crystal; case; theory; remark; harmonic wavenumber [cm-1]
α-cristobalite SiO2(101) with 4.9 single silanols per nm²; band of the O-H stretch of weakly hydrogen-bonded OH bonded to Si (one mode per cell) at the reacting site before the step Al-O-H* + Hf(NMe2)4 → Al-O-Hf(NMe2)3* + HNMe2 (earlier: AlMe3 monomer binds at O-H and loses Me as CH4, then H2O replaces the grafted group's Me with OH, releasing CH4 (twice)), 1.6 nm² cell; rev-vdW-DF2; such values missed their lab check in r2SCAN+rVV10; 3652